When LiAuTa2O6 [R3] is calculated with PBE, the formation energy is -2.19 eV/atom.

When tantalum nickel silicide (Ta5Ni4Si4) [No. 87] is calculated with PBE, the net magnetic moment is 0.00 μB/atom.

We ran PBEsol on Ge2ZrSiO6 [No. 25] and found that its formation energy is -2.11 eV/atom.

We ran r2SCAN on δ′-NbN [P63/mmc] and found that its density of states within about 0.2 eV of the Fermi level is 0.183 states/eV per atom and its mean Fermi velocity is 4.377 10⁵ m/s.

We ran PBEsol on AlBN2 [Cm] (remark: without LO-TO splitting) and found that its highest zone-center phonon frequency is 1128 cm-1.

We ran PBEsol on Na2SO4-V (+3% (001) biaxial strain) and found that its energy relative to the unstrained cell is 5.024 meV/atom and its mean in-plane stress, positive in tension is 2.117 GPa.

When the Mn-Cd-Zn compound Mn3CdZn2 [No. 65] is calculated with MACE-MPA-0 (machine-learned potential), the lowest optical phonon at the zone centre (negative if imaginary) is 105.6 cm⁻¹.

When Y2Ni5Cu5 [Pmmm] is calculated with PBE, the formation energy is -0.28 eV/atom.

When hafnium zirconium titanium nitride (HfZr2Ti3N6) [No. 8] (-3% (001) biaxial strain) is calculated with r2SCAN, the density of states within about 0.4 eV of the Fermi level is 0.337 states/eV per atom, the energy relative to the unstrained cell is 39.76 meV/atom and the mean in-plane stress, positive in tension is -20.67 GPa.

We ran PET-OMat-S+D3(BJ) (machine-learned potential) on In3Ga2AlN6 [P3m1] and found that its elastic constant C44 is 57.52 GPa, its Poisson's ratio (Hill average) is 0.293, its Vickers hardness (empirical estimate) is 10.77 GPa, its longitudinal speed of sound in a polycrystal is 6.295 km/s, its transverse speed of sound in a polycrystal is 3.406 km/s and its elastic Debye temperature is 476.5 K.

We ran vdW-DF on Li2CrO2 [P-3m1] and found that its volume is 9.7 Å³/atom.

We ran PBE on PFeNi2O6 [No. 146] and found that its formation energy is -1.17 eV/atom.

We ran PW91 on cadmium magnesium telluride (CdMgTe2) [No. 123] (remark: doubtful) and found that its density of states within about 0.4 eV of the Fermi level is 0.215 states/eV per atom.

We ran rVV10 on Cd2SSe [No. 38] and found that its calculated band gap is 0.00 eV.

We ran PBEsol on lead zirconium ruthenium oxide (Pb2ZrRuO6) [No. 99] (7.5 GPa) and found that its calculated band gap is 0.00 eV.

We ran rev-vdW-DF2 on vanadium tin hafnium selenide (VSnHfSe6) [No. 156] and found that its volume is 23.7 Å³/atom.

When the Ni-Cu-Sn-Bi compound NiCuSnBi [No. 25] is calculated with PBE, the density is 9.461 g/cm³, the mean distance to the nearest neighbour is 2.603 Å, the lattice constant a is 4.183 Å, the lattice constant b is 5.196 Å, the lattice constant c is 7.267 Å and the mean distance from the Ni site to its 8 nearest neighbours is 2.668 Å.

When InAlAsSb [No. 25] (uniaxial strain ∥ [001]: +3.6%) is calculated with SCAN, the volume is 28.8 Å³/atom.

When cesium platinum carbide (Cs2PtC2) [No. 164] is calculated with HSEsol, the calculated band gap is 1.82 eV.

We ran PBE on Ge2Si3O10 [C2] (+1% biaxial strain in the (001) plane) and found that its calculated band gap is 4.34 eV.

We ran r2SCAN on tantalum vanadium oxide (Ta3VO10) [No. 38] (keeping the Ta3NbO10 lattice) (remark: doubtful) and found that its mean electron effective mass is 2.22 m_e.

We ran LDA on the Ti-Mo-Co compound Ti3Mo3Co7 [No. 160] (+0.75% (11-20) biaxial strain) and found that its calculated band gap is 0.00 eV.

When MgYAuPb [F-43m] (+2% biaxial strain in the (001) plane, other dimensions held) is calculated with PBE (remark: without LO-TO splitting), the highest zone-center phonon frequency is 155 cm-1.

When Ca2WTeO8 [I-4] (-1% biaxial strain in the (100) plane) is calculated with MACE-MPA-0 (machine-learned potential), the volume is 13.6 Å³/atom.

We ran PBEsol on gold iodide (AuI) [No. 186] (remark: without LO-TO splitting) and found that its highest zone-center phonon frequency is 128 cm-1.

We ran PBE on Li2Au3F6 [C2/m] and found that its mean distance from the Au site to its first shell of neighbours is 2.150 Å.

When rutile (TiO2) (uniaxial strain ∥ [100]: -1%) is calculated with HSEsol, the calculated band gap is 3.30 eV. Experiment gives unstrained TiO2 (rutile, P42/mnm) a band gap of 3.1 eV (nominal reported gap).

We ran PBE+D4 on La2SSe2 [No. 187] (-1.5% (10-10) biaxial strain) and found that its energy relative to the unstrained cell is 3.282 meV/atom and its mean in-plane stress, positive in tension is -1.024 GPa.

When In6PNAs4 [No. 25] (+2.4% (001) biaxial strain) is calculated with PBE, the energy relative to the unstrained cell is 6.831 meV/atom and the mean in-plane stress, positive in tension is 1.669 GPa.

We ran PET-OMAD-S (machine-learned potential) on Ta2Zr2C3Si [No. 160] (remark: without LO-TO splitting) and found that its highest zone-center phonon frequency is 651 cm-1.

We ran RPBE on Cu5ZnP2BiAs [Amm2] and found that its density of states within about 0.2 eV of the Fermi level is 0.410 states/eV per atom.

We ran MACE-MPA-0 (machine-learned potential) on BiO2 [Fm-3m] and found that its formation energy is -1.08 eV/atom.